r2SCAN meta-GGA run on Zn segregant at the Σ11 (113)[1-10] STGB in fcc Cu, substitutional at a Cu site 1.2 Å from the GB plane, one solute per 0.85 nm² (remark: this method missed its lab check) finished: solute binding energy relative to a substitutional site in bulk Cu, negative if bound = -0.05 eV